antimony telluride (Sb2Te3) in C2/m, O atom occupying a Te lattice site (O_Te), atomic position 4i: 0.36, 0, 0.5 by r²SCAN+rVV10 with HSE06 band edges (remark: further charges may be stable) -> charge-state transition level (0/−2) referenced to the VBM 0.50 eV, charge-state transition level (0/−2) under the CBM 0.02 eV
CuScOSe (101) surface in P4/nmm, outermost layer Sc, subsurface CuO, from the bulk band edges by DFT-HSE06 -> ionisation energy 4.24 eV
RhSF in P3m1, Br atom occupying a S lattice site (Br_S), at the defect's most favorable μ limit by r²SCAN+rVV10 with HSE06 band edges -> formation energy at the VBM for charge state +1 0.35 eV, formation energy at the VBM for charge state 0 1.67 eV, formation energy at the VBM for charge state -1 3.53 eV, formation energy at the VBM for charge state -2 6.28 eV
tristrontium tungstate (Sr3WO6) in R-3, Nd atom occupying a Sr lattice site (Nd_Sr) by r²SCAN with HSE06 band edges (remark: further charges may be stable) -> number of unpaired non-4f electrons (q = +1) 0.00, number of unpaired non-4f electrons (q = 0) 1
Mg2(SeO3)F2 in Pnma, Ho atom occupying a Mg lattice site (Ho_Mg) by r²SCAN with HSE06 band edges (remark: further charges may be stable) -> ZPL for capture of a valence-band hole (initial charge state -1) 4.34 eV, lattice relaxation energy for hole capture by the -1 charge state 1.37 eV, mean phonon energy Eph for capture of a hole by the -1 charge state 53 meV, lower-bound estimate of the Huang–Rhys parameter S for hole trapping in charge state -1 26.0, classical nonradiative hole-trapping barrier (defect charge -1 before capture) 1.60 eV, emission peak energy for radiative hole capture in charge state -1 2.97 eV
CuAlSeS in I212121, Si atom occupying an Al lattice site (Si_Al), at the defect's most favorable μ limit by r²SCAN with HSE06 band edges (remark: further charges may be stable) -> formation energy at the VBM for charge state +1 -0.40 eV, formation energy at the VBM for charge state 0 1.74 eV, formation energy at the VBM for charge state -1 3.71 eV
HfZr3O8 in P1, self-trapped hole by DFT-r2SCAN -> E_trap 0.47 eV, energy level above the valence band maximum 1.48 eV, lattice deformation energy 1.01 eV
HgCdTeS in R3m, (11-20) surface, ending in HgCdTeS over HgCdTeS by r²SCAN+rVV10 -> surface formation energy 0.28 J m⁻²
zinc oxide (ZnO) in P63mc, Mg atom occupying a Zn lattice site (Mg_Zn), 2b position, (x, y, z) = (1/3, 2/3, 0.17), growth chemical potentials giving the defect its lowest E_form by r²SCAN with HSE06 band edges -> midgap formation energy 0.12 eV
Al3O3(PO4) in R3m, (11-20) face, outermost layer AlO, subsurface O, from the bulk band edges by DFT-r2SCAN -> EA 1.87 eV
black dioptase (copper metasilicate) in R-3, (10-11) face, outermost layer Cu, subsurface 2 O by DFT-r2SCAN -> local moment on the copper atoms nearest the surface 0.52 Bohr magnetons
trirutile magnesium bismuthate, native O interstitial (O_i), in equilibrium with the host's decomposition products by r²SCAN with HSE06 band edges -> formation energy at the VBM for charge state +2 0.09 eV, formation energy at the VBM for charge state +1 0.90 eV, formation energy at the VBM for charge state 0 1.93 eV
palladium diphosphide (PdP2) in C2/c, (001) face, outermost layer a half-occupied layer of Pd, subsurface P, from the bulk band edges by DFT-r2SCAN -> ionisation energy 5.18 eV
C2H10AlB5N2O10 in Pc, (100) surface, ending in H over OH2, from the bulk band edges by DFT-HSE06 -> EA 0.07 eV
Rb2WBr6 in C2/m, (001) surface, ending in RbBr3 over W by r²SCAN+U+rVV10 -> surface formation energy 0.16 J m⁻²
Bi3ScO6 in R-3, O-site vacancy (V_O), Wyckoff position 18f (0.05, 0.2, 0.39) by r²SCAN with HSE06 band edges (remark: further charges may be stable) -> ZPL for capture of a valence-band hole (initial charge state 0) 1.96 eV, lattice relaxation energy for hole capture by the 0 charge state 0.68 eV, mean phonon energy Eph for capture of a hole by the 0 charge state 43 meV, lower-bound estimate of the Huang–Rhys parameter S for hole trapping in charge state 0 15.9, classical nonradiative hole-trapping barrier (defect charge 0 before capture) 0.61 eV, emission peak energy for radiative hole capture in charge state 0 1.29 eV
Mo2MnB2 in P4/mbm, (201) surface, ending in B over Mo by DFT-r2SCAN -> E_vac − EF 4.62 eV
Ca2MgO3 (10-12) surface in P-3m1, outermost layer Ca2MgO3, subsurface Ca2MgO3 by DFT-r2SCAN -> surface formation energy 0.77 J m⁻²
GaSnIBr4 in C2/m by r²SCAN+rVV10 -> exfoliation energy (E_exf) 5.3 meV Å⁻², E_exfol/atom 33 meV atom⁻¹, interlayer binding energy for an energetically more favourable stacking 8.0 meV Å⁻²
zinc-blende SiGe, B-vacancy pair (B_Ge–V_Ge), atomically ordered alloy by DFT-HSE06 (remark: B_Ge–v_Ge(-2) can rearrange into a lower defect) -> μ_spin(q = -2) 1 Bohr magnetons
CaCo2As2 (101) surface in I4/mmm, outermost layer As, subsurface Co by DFT-r2SCAN -> outward shift δz of outer As atoms with respect to mid-slab 0.08 angstrom
Ag2HgSnTe2S2 in C2, Sn-site vacancy (V_Sn), at the defect's most favorable μ limit by r²SCAN+rVV10 with HSE06 band edges (remark: further charges may be stable) -> formation energy at the VBM for charge state +2 0.68 eV, formation energy at the VBM for charge state +1 1.25 eV, formation energy at the VBM for charge state 0 1.79 eV, formation energy at the VBM for charge state -1 2.46 eV, formation energy at the VBM for charge state -2 2.88 eV
InGaS3 in Cmc21, In vacancy by r²SCAN+rVV10 with HSE06 band edges (remark: further charges may be stable) -> ZPL for capture of a valence-band hole (initial charge state 0) 1.56 eV, lattice relaxation energy for hole capture by the 0 charge state 1.40 eV
NdMg2Pd9 in P4/mmm by DFT-r2SCAN -> nearest-neighbour bond length d(Mg–Pd) 2.75 angstrom, closest Pd–Pd contact distance 2.76 angstrom, nearest-neighbour bond length d(Nd–Pd) 2.88 angstrom